formula & space group & method & result \\
\hline
orthorhombic Pd$_{8}$Ga$_{2}$Sn & Immm, No. 71 & r²SCAN & maximum ρλ over the transport axes 14.8 ×10⁻¹⁶ Ω m² \\
CaMg2Rh2 & P4/mbm & r²SCAN & maximum ρλ over the transport axes 34.6 ×10⁻¹⁶ Ω m² \\
RuRh2Pt2 & Immm & r²SCAN & maximum ρλ over the transport axes 5.59 ×10⁻¹⁶ Ω m² \\
monoclinic PbIrBr$_{6}$ & C2/m, No. 12 & r2SCAN+rVV10 & maximum ρλ over the transport axes 270 ×10⁻¹⁶ Ω m² \\
trigonal Ni$_{2}$Zn & P$\bar{3}$m1, No. 164 & r²SCAN & maximum ρλ over the transport axes 17.4 ×10⁻¹⁶ Ω m²; spin polarization P of the electric current 40 % \\
tetragonal TiTa$_{3}$Mo$_{2}$ & P4/mmm, No. 123 & r²SCAN & maximum ρλ over the transport axes 16.7 ×10⁻¹⁶ Ω m² \\
CaPt2In5 & Immm & r²SCAN & maximum ρλ over the transport axes 23.9 ×10⁻¹⁶ Ω m² \\
monoclinic Sr$_{8}$Ga$_{2}$Ge & C2/m, No. 12 & r²SCAN & maximum ρλ over the transport axes 86.1 ×10⁻¹⁶ Ω m²; spin polarization P of the electric current 81 % \\
monoclinic La$_{2}$YHfAs$_{4}$ & P2/m, No. 10 & r2SCAN+rVV10 & maximum ρλ over the transport axes 28.1 ×10⁻¹⁶ Ω m² \\
tetragonal NbMo$_{4}$Cr & P4/mmm, No. 123 & r²SCAN & maximum ρλ over the transport axes 12.5 ×10⁻¹⁶ Ω m²; spin polarization P of the electric current -23 % \\
CuAg2Al6 & Immm & r²SCAN & maximum ρλ over the transport axes 15.3 ×10⁻¹⁶ Ω m² \\
tetragonal La$_{4}$YAg$_{5}$ & P4/mmm, No. 123 & r²SCAN & maximum ρλ over the transport axes 19.2 ×10⁻¹⁶ Ω m² \\
monoclinic Ca$_{2}$HfTaAs$_{4}$ & P2/m, No. 10 & r²SCAN & maximum ρλ over the transport axes 50.9 ×10⁻¹⁶ Ω m² \\
rhombohedral CrSnSe$_{2}$ & R$\bar{3}$m, No. 166 & r²SCAN & maximum ρλ over the transport axes 246 ×10⁻¹⁶ Ω m² \\
tetragonal Ca$_{2}$YIn$_{2}$ & P4/mbm, No. 127 & r²SCAN & maximum ρλ over the transport axes 77.3 ×10⁻¹⁶ Ω m²; spin polarization P of the electric current -17 % \\
Ti3Pd2Cu2As4 & Pm & r²SCAN & maximum ρλ over the transport axes 50.2 ×10⁻¹⁶ Ω m² \\
monoclinic Ta$_{3}$NbPt & P2$_{1}$/m, No. 11 & r²SCAN & maximum ρλ over the transport axes 18.4 ×10⁻¹⁶ Ω m² \\
rhombohedral Am$_{6}$VO$_{12}$ & R$\bar{3}$, No. 148 & r²SCAN & maximum ρλ over the transport axes 82.4 ×10⁻¹⁶ Ω m²; spin polarization P of the electric current 100 % \\
SrAg2Zn2 & I4/mmm & r²SCAN & maximum ρλ over the transport axes 17.6 ×10⁻¹⁶ Ω m² \\
orthorhombic Hf$_{3}$Ti$_{2}$In & Cmmm, No. 65 & r²SCAN & maximum ρλ over the transport axes 39.7 ×10⁻¹⁶ Ω m² \\
CaY2Pt3 & P4/mmm & r²SCAN & maximum ρλ over the transport axes 11.7 ×10⁻¹⁶ Ω m² \\
tetragonal Ni$_{6}$IrZn & P4/mmm, No. 123 & r²SCAN & maximum ρλ over the transport axes 11.6 ×10⁻¹⁶ Ω m²; spin polarization P of the electric current 49 % \\
orthorhombic TaPdP$_{2}$ & Pnma, No. 62 & r²SCAN & maximum ρλ over the transport axes 38.0 ×10⁻¹⁶ Ω m² \\
tetragonal TiNi$_{12}$ & I4/mmm, No. 139 & r²SCAN & maximum ρλ over the transport axes 11.0 ×10⁻¹⁶ Ω m²; spin polarization P of the electric current 31 % \\
orthorhombic Ti$_{6}$ZnC$_{4}$ & Cmcm, No. 63 & r²SCAN & maximum ρλ over the transport axes 40.6 ×10⁻¹⁶ Ω m² \\
orthorhombic La$_{3}$FeO$_{7}$ & Cmcm, No. 63 & r2SCAN+U & maximum ρλ over the transport axes 167 ×10⁻¹⁶ Ω m²; spin polarization P of the electric current 48 % \\
orthorhombic ScCoSi$_{2}$ & Immm, No. 71 & r²SCAN & maximum ρλ over the transport axes 49.0 ×10⁻¹⁶ Ω m² \\
Y2Ir5AlB2 & P4/mbm & r²SCAN & maximum ρλ over the transport axes 70.2 ×10⁻¹⁶ Ω m² \\
Sr2Pd3GaAl4 & P-4m2 & r²SCAN & maximum ρλ over the transport axes 27.3 ×10⁻¹⁶ Ω m² \\
Sc6Ag5Al & Cmmm & r²SCAN & maximum ρλ over the transport axes 18.3 ×10⁻¹⁶ Ω m² \\
Sc3ZnGa3Ge2 & P-62m & r²SCAN & maximum ρλ over the transport axes 25.5 ×10⁻¹⁶ Ω m² \\
orthorhombic BaPtAs$_{2}$ & Cmcm, No. 63 & r²SCAN & maximum ρλ over the transport axes 56.2 ×10⁻¹⁶ Ω m² \\